First-principles data

## Ba1 H1 Li1 Te1 (P3m1, no. 156), compare: mixture
PBEsol results
GGA-PBEsol atomic volume: 22.53 Å3/atom
E_f (PBEsol): -1.127 eV per atom

## Ga1 Ti2 Zr1 (Cmcm, no. 63), compare: mixture
PBEsol results
GGA-PBEsol atomic volume: 17.78 Å3/atom
E_f (PBEsol): -0.345 eV per atom
maximum local magnetic moment (PBEsol): 0.00 μ_B

## Heusler YPd2Bi, compare: mixture
PBEsol results
GGA-PBEsol atomic volume: 19.93 Å3/atom
E_f (PBEsol): -0.759 eV per atom

## In1 La1 Ni1 (P-62m, no. 189), compare: structure
PBEsol results
GGA-PBEsol atomic volume: 21.53 Å3/atom
E_f (PBEsol): -0.478 eV per atom

## pyrite-type magnesium peroxide, compare: mixture
PBEsol results
GGA-PBEsol atomic volume: 9.45 Å3/atom
E_f (PBEsol): -1.755 eV per atom
lab value: formation enthalpy -148.9 kcal/mol, or -2.152 eV/atom (298 K)

## Cu3Te2 (P4/nmm), compare: elements
PBEsol results
GGA-PBEsol atomic volume: 18.80 Å3/atom
E_f (PBEsol): -0.015 eV per atom

## Ba5Ta2O10 (C2), compare: mixture
PBEsol results
GGA-PBEsol atomic volume: 16.02 Å3/atom
E_f (PBEsol): -2.979 eV per atom

## B1 C1 Lu1 Re2 (Cmcm, no. 63), compare: mixture
PBEsol results
GGA-PBEsol atomic volume: 12.86 Å3/atom
E_f (PBEsol): -0.402 eV per atom

## B1 Pb1 Rh3 (Pm-3m, no. 221), compare: mixture
PBEsol results
GGA-PBEsol atomic volume: 14.16 Å3/atom
E_f (PBEsol): -0.195 eV per atom